Q: What does r2SCAN give for Ti-doped Σ19 (116)[1-10] symmetric tilt grain boundary in bcc Mo (area per solute atom of 0.61 nm²) (remark: this method missed its lab check)?
A: The segregation energy from a substitutional site in bulk Mo (negative if bound) (most stable site) is -0.10 eV.